transition-state theory on r2SCAN+rVV10 gives the reaction [C4H10O3Si]H* + RuO4 → [C4H10O3Si]ORuO2(OH)* at a full inhibitor layer of butyltrihydroxysilane (bound by Si(nBu)(OH)3 → SiC4H11O3* + ½ H2; 5.1 per nm²) on Ru(0001) (clean surface) (supercell area 1.57 nm², p<sub>gas</sub> = 10 Pa) (remark: not checked against measurements; the adsorbed precursor is ionized, so this holds only at about one per cell; with estimated vibrations) a log10 of the net rate per site in s⁻¹, ignoring competing reactions (150 °C) of -6.7, a log10 of the net rate per site in s⁻¹, ignoring competing reactions (250 °C) of -5.4 and a log10 of the net rate per site in s⁻¹, ignoring competing reactions (350 °C) of -4.6.
optB88-vdW//r2SCAN+rVV10 predicts that the reaction HfCl4 → HfCl3* + Cl* at a full inhibitor layer of 1-octanethiol (bound by OctSH → C8H17S* + ½ H2; 6.1 per nm²) on bare W(110) (1.48 nm² cell) (remark: not checked against measurements) has a reaction energy (from the separated reactants to the adsorbed products) of 3.06 eV.
optB88-vdW//r2SCAN+rVV10 gives HfCl4 adsorbed on a full inhibitor layer of octylphosphonic acid (bound by OctPO3H2 + OH* → PC8H18O3* + H2O; 4.1 per nm²), less one molecule per cell, on a-SiO<sub>2</sub> (4.1 OH/nm²) (1.45 nm² supercell) (remark: not checked against measurements; it binds more strongly between the inhibitors; one patch of a glass that a learned potential made; the reference layer relaxed to a lower form; the slab has a lower form) a molecular adsorption energy (negative if bound) of -0.77 eV.
HSE06-D3(BJ)//r2SCAN+rVV10 gives the reaction Ru(chd)(CO)2* + H2 → RuH(CO)2(chd·H)* (and then RuC8H10O2 leaves to the gas) on amorphous HfO<sub>2</sub> with 6.7 OH/nm² after Ru(chd)(CO)<sub>3</sub> → Ru(chd)(CO)<sub>2</sub>* + CO (1.19 nm² supercell) (remark: not checked against measurements; one patch of a glass that a learned potential made) a reaction energy (from the separated reactants to the adsorbed products) of -0.52 eV, a reaction energy (from the separated reactants to the separated products) of 0.79 eV and a desorption energy of the gaseous product of 1.31 eV.